Task: estimate the DFT (PBE) result for a neutral Zn vacancy in Mg2ZnO3 in C2/m (36-atom cell, from the pure elements).
Answer: energy of formation 4.81 eV

Task: estimate the DFT (PBEsol) result for a neutral interstitial O atom (Oᵢ) in Si4 Sn1 in Cm (30-site supercell, μ_Si at the Si-rich limit) (remark: doubtful: it includes the strain energy of another functional's geometry).
Answer: energy of formation -3.02 eV

Q: What does r2SCAN+D3(BJ) give for neutral interstitial O (Oᵢ) in CsLiSO₄ (cesium lithium sulfate) in P6₃ (pure-element reservoirs, 28-atom supercell) (remark: doubtful: it includes the strain energy of another functional's geometry)?
A: The energy of formation is 1.88 eV.

Q: What does DFT (PBEsol) give for a neutral Ga vacancy (site 3 of 5) in Ga5As4Sb in Cm (30-atom cell, from the pure elements)?
A: The energy of formation is 1.39 eV.

Q: What does SevenNet-0 (machine-learned potential) give for a neutral vacant O site (Va_O) (5-fold site) in K3 O8 Ta1 in I4̄2m (pure-element reservoirs, 24-atom supercell)?
A: The energy of formation is -0.26 eV.

Task: estimate the PET-OMat-S (machine-learned potential) result for neutral interstitial P (Pᵢ) in Hf2 P3 Ti2 in R3 (pure-element reservoirs, 28-atom supercell).
Answer: energy of formation 2.74 eV

Q: What does SCAN give for a neutral Pt-on-Pd antisite (Pt_Pd) in Pd1 Pt1 S2 Se2 in P2₁/c (pure-element reservoirs, 24-atom supercell) (remark: doubtful: it includes the strain energy of another functional's geometry)?
A: The energy of formation is -0.05 eV.

Q: What does PET-OMAD-S (machine-learned potential) give for a neutral vacant In site (Va_In) in thallium indium disulfide-II in R3̄m (pure-element reservoirs, 28-atom supercell)?
A: The energy of formation is 4.16 eV.

Task: estimate the PET-OMat-S+D3(BJ) (machine-learned potential) result for a neutral vacant Ga site (Va_Ga) (next to 1 Ga and 3 S) in Ga2 S1 Se1 in P6̄m2 (pure-element reservoirs, 32-atom supercell).
Answer: energy of formation 2.99 eV

Task: estimate the SevenNet-0 (machine-learned potential) result for a neutral Hf-on-Si antisite (Hf_Si) (site 2 of 2) in Hf1 O8 Si2 Zr1 in I4̄m2 (pure-element reservoirs, 36-atom supercell).
Answer: energy of formation 0.94 eV

Task: estimate the DFT-LDA result for a neutral vacant Se site (Va_Se) (2-fold site) in Cs1 Fe1 Se2 in Immm (pure-element reservoirs, 32-atom supercell) (remark: doubtful: it includes the strain energy of another functional's geometry).
Answer: energy of formation 2.32 eV

Q: What does DFT (r2SCAN) give for a neutral N vacancy in Li4NF in I41/a (24-atom cell, from the pure elements) (remark: doubtful: it includes the strain energy of another functional's geometry)?
A: The energy of formation is 4.27 eV.

Q: What does MACE-MPA-0 (machine-learned potential) give for neutral interstitial O (Oᵢ) in Ge1 O6 Si2 in C2 (pure-element reservoirs, 36-atom supercell)?
A: The energy of formation is 1.91 eV.

Q: What does DFT (PBEsol) give for neutral interstitial Sn (Snᵢ) in Si1 Sn1 in P3m1 (36-site supercell, μ_Si at the Si-rich limit) (remark: doubtful: it includes the strain energy of another functional's geometry)?
A: The energy of formation is 1.54 eV.

Q: What does PET-OMAD-S (machine-learned potential) give for a neutral Pd-on-Y antisite in Y3Pd4 in R-3 (28-atom cell, Y-rich)?
A: The energy of formation is 3.12 eV.

Q: What does DFT (PBEsol) give for a neutral vacant Mg site (Va_Mg) (site 2 of 2) in Ge1 Mg2 O6 Ti1 in R3 (pure-element reservoirs, 40-atom supercell)?
A: The energy of formation is 8.98 eV.

Task: estimate the PET-OMat-S (machine-learned potential) result for a neutral Pb vacancy in cotunnite (PbCl2) in Pnma (24-atom cell, Cl-rich).
Answer: energy of formation 0.03 eV

Q: What does MACE-MPA-0 (machine-learned potential) give for a neutral Sb-on-Se antisite (Sb_Se) (next to 1 Bi and 5 Sb) in a sheet of Bi1 Sb3 Se2 Te4 (pure-element reservoirs, 20-atom supercell)?
A: The energy of formation is 1.18 eV.

Task: estimate the DFT (PBEsol) result for a neutral In vacancy (site 6 of 6) in In6PAs5 in P1 (24-atom cell, from the pure elements).
Answer: energy of formation 3.40 eV

Task: estimate the PET-OMat-S (machine-learned potential) result for a neutral Sc vacancy in ScInN2 in R-3m (28-atom cell, from the pure elements).
Answer: energy of formation 8.23 eV

Q: What does optB88-vdW give for a neutral Te vacancy (next to 3 W) in TaWTe4 in P-6m2 (24-atom cell, from the pure elements) (remark: doubtful: it includes the strain energy of another functional's geometry)?
A: The energy of formation is 2.81 eV.

Q: What does DFT (PBE) give for a neutral S-on-Nb antisite (S_Nb) in Nb1 P1 S1 in Immm (pure-element reservoirs, 30-atom supercell)?
A: The energy of formation is 4.27 eV.

Task: estimate the DFT (PBEsol) result for a neutral vacant Y site (Va_Y) in NaYS₂ (sodium yttrium sulfide) in R3̄m (pure-element reservoirs, 28-atom supercell).
Answer: energy of formation 9.97 eV

Q: What does PBE+D3 give for a neutral vacant Mg site (Va_Mg) in half-Heusler MgCuBi (pure-element reservoirs, 24-atom supercell)?
A: The energy of formation is 0.91 eV.

Q: What does DFT-LDA give for a neutral Si-on-Ge antisite (Si_Ge) (site 5 of 7) in Ge7 Si1 in Pmn2₁ (32-site supercell, μ_Ge at the Ge-rich limit) (remark: doubtful: it includes the strain energy of another functional's geometry)?
A: The energy of formation is -0.21 eV.

Task: estimate the r2SCAN+rVV10 result for a neutral interstitial N atom (Nᵢ) in Al3 Ni1 Pt1 in Cm (-0.5% biaxial (112̄0) strain, 30-atom supercell, elemental reference states).
Answer: energy of formation 0.27 eV

Task: estimate the DFT (r2SCAN) result for a neutral Sb vacancy in LaScSb in I4/mmm (30-atom cell, from the pure elements) (remark: doubtful: it includes the strain energy of another functional's geometry).
Answer: energy of formation 4.47 eV

Task: estimate the PET-OMAD-S+D3(BJ) (machine-learned potential) result for a neutral P-on-N antisite (P_N) in Al6 As3 N2 P1 in P31m (pure-element reservoirs, 36-atom supercell).
Answer: energy of formation 1.01 eV

Q: What does SevenNet-0 (machine-learned potential) give for a neutral vacant Zr site (Va_Zr) in Al1 B4 Zr1 in Pmmm (pure-element reservoirs, 24-atom supercell)?
A: The energy of formation is 3.09 eV.

Q: What does DFT-LDA give for a neutral Hf vacancy (8-fold site) in Hf3TiO8 in I-42m (24-atom cell, from the pure elements) (remark: doubtful: it includes the strain energy of another functional's geometry)?
A: The energy of formation is 17.64 eV.

Q: What does DFT (r2SCAN) give for a neutral Ge vacancy (site 3 of 5) in SiGe5N8 in Cc (28-atom cell, from the pure elements) (remark: doubtful: it includes the strain energy of another functional's geometry)?
A: The energy of formation is 9.16 eV.

Q: What does DFT (PBE) give for a neutral vacant Mg site (Va_Mg) (site 2 of 2) in Mg3 O4 Zn1 in R3̄m (pure-element reservoirs, 32-atom supercell)?
A: The energy of formation is 8.00 eV.